Formula, Symmetry, System, Functional, Remark, Result
GaInAsSb, P-4m2, -, r2SCAN, without LO-TO splitting, top optical phonon 238 cm⁻¹
AlMg2NaS4, I-42m, "+2.4% equibiaxial strain in (100), other strain components zero", HSE06+BSE, -, refractive index at 589 nm with excitons 2.252
Ti4Ru4C3N, I4mm, -, r2SCAN, -, density 7.858 g/cm³; mean distance to the nearest neighbour 2.045 Å; lattice constant a 4.216 Å; lattice constant c 15.36 Å; mean distance from the Ru site to its first shell of neighbours 2.014 Å
ZnSrOTe, Cmc21, -, HSE06, -, energy of formation -1.71 eV per atom
ScCoNi2B2, Cccm, -, vdW-DF-cx, -, density of states within about 0.4 eV of the Fermi level 0.458 states/eV per atom
HgCu2SiSe4, I-42m, -3% biaxial strain parallel to (001), PBEsol, -, volume 21.6 Å³ per atom
Ga2WV3C2, P3m1, -, PET-OMat-S (machine-learned potential), -, elastic constant C44 141.8 GPa; Poisson's ratio (Hill average) 0.229; longitudinal speed of sound in a polycrystal 6.277 km/s; transverse speed of sound in a polycrystal 3.722 km/s; elastic Debye temperature 530.4 K
CoLuC2, Amm2, shear strain of +0.75% between the [001] and [010] directions, HSE06, doubtful, mean Fermi velocity 2.608 10⁵ m/s
ScGeTe3, P-31m, -, rev-vdW-DF2, -, energy of formation -0.65 eV per atom
MgSr, Pmma, -, HSEsol, -, density of states within about 0.4 eV of the Fermi level 0.757 states/eV per atom; highest zone-centre vibration of the computed cell 170.2 cm⁻¹
Ga3In2N3As2, R3m, -, PBEsol, without LO-TO splitting, top optical phonon 616 cm⁻¹
LaCuSnS3, P21/m, +1% biaxial strain in the (001) plane, PBEsol, -, static permittivity 23.8
Ag2Sr2PAs, Amm2, -, r2SCAN, -, lattice constant a 8.347 Å; lattice constant b 4.475 Å; lattice constant c 7.749 Å; density 5.700 g/cm³; mean distance to the nearest neighbour 2.823 Å; mean distance from Sr to its 12 nearest neighbours 3.321 Å
ordered Si0.5Ge0.5, P21, uniaxial strain ∥ [100]: -1%, Tersoff (force field), -, volume 19.7 Å³ per atom
CuPd2Zn, Fm-3m, -, AM05, -, volume 13.3 Å³ per atom
PtCsO6I, P312, -, PBEsol, -, elastic constant C33 56.01 GPa; elastic constant C44 11.71 GPa; Poisson's ratio (Hill average) 0.317; longitudinal speed of sound in a polycrystal 3.867 km/s; transverse speed of sound in a polycrystal 2.004 km/s; elastic Debye temperature 256.6 K
MoAl2Ba3O9, P-3m1, -, PBEsol, -, mean electron mass 1.22 electron masses
NiRhTi6, Pm-3, -, LDA, -, energy of formation -0.34 eV per atom
CaCo2SiPb, I4mm, -, WC, -, density of states within about 0.2 eV of the Fermi level 0.430 states/eV per atom
GaInCu2Se4, I-42m, -, r²SCAN+SOC, -, energy of formation -0.56 eV per atom
Zn6CuMn, P4/mmm, -2% biaxial strain parallel to (001), r²SCAN+rVV10, -, "density of states within about 0.2 eV of the Fermi level 0.292 states/eV per atom; spin polarisation near the Fermi level -29.10 %; largest spin moment on one atom 3.639 μB; energy relative to the unstrained cell 0.303 meV/atom; mean in-plane stress, positive in tension 0.361 GPa"
CuPdRhZr, Pmmm, -, HSE06, without LO-TO splitting, top optical phonon 217 cm⁻¹
SnCu2Au2Sb, I4mm, -, PBEsol, -, lowest optical phonon at the zone centre (negative if imaginary) 26.63 cm⁻¹
Al3AgSc3Ge2, P-62m, -, r2SCAN, -, volume 18.0 Å³ per atom
Y4AsP2Te, Cmmm, -, r²SCAN+SOC, -, volume 24.9 Å³ per atom
NiRuW2, Pmm2, uniaxial strain ∥ [001]: +1%, HSE06, -, calculated band gap 0.00 eV
TaCo2P2, P-3m1, -, PET-OMat-S (machine-learned potential), -, shear modulus (Hill average) 87.49 GPa; Young's modulus (Hill average) 228.6 GPa; elastic constant C11 294.2 GPa; elastic constant C12 144.6 GPa; elastic constant C13 142.9 GPa; elastic constant C33 326.9 GPa
CdAuCuSiTe4, I-4, -, revPBE0, -, calculated band gap 1.53 eV
Al4Rh2Ru4NbTi, C2/m, -, PBEsol, -, longitudinal speed of sound in a polycrystal 6.643 km/s; transverse speed of sound in a polycrystal 3.656 km/s; elastic Debye temperature 506.2 K
Ga3ZnZr3Ge2, P-62m, -, PBEsol, -, density of states within about 0.2 eV of the Fermi level 0.535 states/eV per atom; elastic constant C11 132.2 GPa; elastic constant C12 132.8 GPa; elastic constant C13 85.39 GPa; elastic constant C33 189.2 GPa; elastic constant C44 43.61 GPa
ZnZrIrNi, F-43m, -, PBEsol, without LO-TO splitting, top optical phonon 218 cm⁻¹
Cu3Ba2S5, Cmmm, "+3% equibiaxial strain in (001), other strain components zero", PBEsol+DMFT, -, largest lasting moment of a d shell in the paramagnet 0.029 μB; largest instantaneous moment of a d shell 0.478 μB; mass enhancement of the quasiparticles 1.006